Simulation summary

formula, space group, case, method, result
TlPb2NpO8, No. 65, -, r2SCAN meta-GGA, average Bader volume of Tl 17.0 Å^3; average Bader volume of Pb 15.4 Å^3; average Bader volume of Np 14.2 Å^3; average Bader volume of O 14.4 Å^3
MoFeRhPt, No. 119, -, r2SCAN meta-GGA, DOS at the Fermi level (SOC included) 0.53 per eV per atom
CsMgInAs2, No. 12, -, r2SCAN+rVV10, hull distance 0.0 meV atom⁻¹; energy of cohesion 2.94 eV per atom; D_calc 4.39 g/cm3
Ca3Cr2O7, No. 139, -, r2SCAN+U, hull distance 56 meV atom⁻¹; D_calc 4.13 g/cm3
Mg4Au5Sb, No. 123, -, r2SCAN meta-GGA, Fermi-level DOS projected onto Au 5d orbitals (per eV per Au atom) 0.048; Fermi-level DOS projected onto Sb 5s orbitals (per eV per Sb atom) 0.045; Fermi-level DOS projected onto Sb 5p orbitals (per eV per Sb atom) 0.48
Ba2HfIrO6, No. 225, -, r2SCAN meta-GGA, Ir local moment 0.45 Bohr magnetons; O local moment 0.07 Bohr magnetons
Hf4Rh5Pt, No. 12, -, r2SCAN meta-GGA, DOS at the Fermi level (SOC included) 0.32 per eV per atom; atomization energy per atom with SOC 6.54 eV per atom
C6H3Ag2ClO4S, No. 14, -, r2SCAN+rVV10 shifted to the HSE06 gap, n_∞ 1.90; ε_∞ 3.62; n at 589 nm 1.96; birefringence in the long-wavelength limit 0.287; optical anisotropy Δn (589 nm) 0.327; reciprocal dispersive power 21
NaSeF5, No. 62, -, HSE06 hybrid DFT, calculated energy gap 7.0 eV
In4SnBi4, No. 87, 119Sn Mössbauer spectroscopy, r2SCAN+rVV10, Sn Mössbauer isomer shift with respect to CaSnO3 or SnO2 2.99 mm/s; quadrupole splitting ΔE_Q of Sn 0.56 mm/s; EFG V_zz (Sn) -6.74 ×10²¹ V/m²; asymmetry parameter of the electric field gradient at Sn 0.00
RuAl5, No. 189, -, r2SCAN meta-GGA, nearest-neighbour spacing d(Al–Al) 2.62 Å; Ru–Al nearest-neighbor distance 2.71 Å
Rb3IrF7, Cm, -, r2SCAN meta-GGA, E_VBM − E_VBM(opposite spin) 0.27 eV; CBM offset between the two spin channels 2.53 eV
Pd12SnBi3, P4/mmm, -, r2SCAN meta-GGA, worst-axis resistivity scaling figure of merit ρ_0 × λ 21.8 ×10⁻¹⁶ Ω m²
Y4Mg3In, No. 166, -, r2SCAN meta-GGA, worst-axis resistivity scaling figure of merit ρ_0 × λ 21.1 ×10⁻¹⁶ Ω m²
Na4CuPd3O8, No. 12, -, r2SCAN meta-GGA, hull distance 32 meV atom⁻¹; energy of cohesion 3.80 eV per atom; D_calc 5.43 g/cm3
La2ScAg, P4mm, -, r2SCAN meta-GGA, volume 29 Å³/atom